tetragonal PbZr0.5Ti0.5O3(001) thin film (space group P4mm) with aluminum (001) top and bottom electrodes shorted together, 16 cation planes thick, ending in (Zr,Ti)O2 below and PbO above, ordered alloy, fcc Al strained to fit the film, abrupt single-domain model, polarized away from the top interface, at the interface that the polarization points away from by r2SCAN+rVV10 (remark: not checked against measurements) -> areal density of contacts between oxygen in the film and aluminum in the electrode 6.3 per nm², smallest interatomic separation between film-side O and electrode-side Al 1.73 Å, interatomic distance averaged over O(film)···Al(electrode) contacts 1.74 Å, areal density of contacts between lead in the film and aluminum in the electrode 6.3 per nm², smallest interatomic separation between film-side Pb and electrode-side Al 3.12 Å, interatomic distance averaged over Pb(film)···Al(electrode) contacts 3.12 Å